We ran hybrid DFT (HSE06) on the V_O + 2F defect close to the Al2O3/GaN(0001) interface (1.1 Å into amorphous Al2O3 from interface 2 (N face, (000-1), of GaN)) (remark: one site in one model; the defect moves or rebonds away from this site; not checked against measurements) and found that its binding energy (positive if bound) relative to 2 separate atoms of interstitial F 5.2 Å into the amorphous Al2O3 (Fermi level at mid-gap of GaN) is 3.04 eV and its binding energy (positive if bound) relative to 2 separate atoms of interstitial F 5.2 Å into the amorphous Al2O3 (Fermi level at the CBM of GaN) is -0.17 eV.